Computed values

Within HISS, CaMnRuSi₂(1 0 0) surface [I4̄m2] (film 6.0 angstroms in thickness) (remark: doubtful: it includes the strain energy of another functional's geometry) is found to have a surface energy σ of 1.61 J/m². Ru₃Rh₂CoAl₆(0 0 1) surface [Immm] (film 12.5 angstroms in thickness) was studied in DFT (r2SCAN), where its surface energy σ equals 2.38 J/m².